Calculations on orthorhombic tungsten molybdenum oxide W2MoO9 (Cmmm, no. 65) ((001)-plane biaxial strain: +1.2%) with PBEsol yield a lattice constant a of 7.496 Å, a lattice constant b of 12.95 Å, a lattice constant c of 3.798 Å, a density of 5.474 g/cm³, a mean distance to the nearest neighbour of 1.909 Å and a shortest distance from Mo to its first shell of neighbours of 1.899 Å.

With PBE+D3(BJ), we obtain for hexagonal molybdenum rhenium telluride MoReTe4 (P-6m2, no. 187) a magnetic moment of 0.09 μB per atom.

With PBEsol, we obtain for tetragonal ordered ZnS0.6Se0.4 (I-4m2, no. 119) a density of 4.723 g/cm³, a mean distance to the nearest neighbour of 2.359 Å, a lattice constant a of 3.869 Å, a lattice constant c of 27.29 Å and a mean distance from the Zn site to its 4 nearest neighbours of 2.368 Å.

Calculations on monoclinic sodium indium tungsten oxide NaInW2O8 (P2, no. 3) (keeping the CuInW2O8 lattice) with r2SCAN yield a hole mass (harmonic mean over directions) of 2.540 m_e.

Calculations on tetragonal ordered Mg0.25Zn0.75Te (I-42m, no. 121) (uniaxial strain ε = +0.8% along [110]) with PBEsol yield a lattice constant a of 6.190 Å, a lattice constant c of 12.26 Å, a density of 5.168 g/cm³, a mean distance to the nearest neighbour of 2.650 Å, a shortest distance from Te to its first shell of neighbours of 2.629 Å and a longest distance from Te to its first shell of neighbours of 2.773 Å.

With SevenNet-l3i5 (machine-learned potential), we obtain for rhombohedral V2CO (R-3m, no. 166) ((0001)-plane biaxial strain: -4.5%) a volume of 9.4 Å³ per atom.

With PBEsol, we obtain for monoclinic ordered CoNiGe0.5Si1.5 (Pm, no. 6) a density of 6.822 g/cm³, a mean distance to the nearest neighbour of 2.267 Å, a lattice constant a of 5.224 Å, a lattice constant b of 3.152 Å, a lattice constant c of 5.796 Å and a β of the conventional cell of 90.30 °.

Calculations on 4H-Ge (P63/mmc) (+2.4% biaxial strain in the (0001) plane, other dimensions held) with Tersoff (force field) yield an energy relative to the unstrained cell of 15.06 meV/atom and a mean in-plane stress, positive in tension of 4.206 GPa.

With rSCAN, we obtain for tetragonal W-Ni compound WNi (P4/mmm, no. 123) a computed band gap of 0.00 eV.

Calculations on monoclinic rubidium potassium chloride RbK5Cl6 (C2/m, no. 12) with PBE+D3 yield an electron effective mass of 0.46 electron masses.

Calculations on monoclinic ordered Ga1.5Al0.5O3 (Cm, no. 8) ((010)-plane biaxial strain: -1.5%) with PBEsol yield a volume of 10.1 Å³ per atom.

Calculations on trigonal TaSiC2 (P3m1, no. 156) with PBEsol yield a volume of 12.2 Å³ per atom.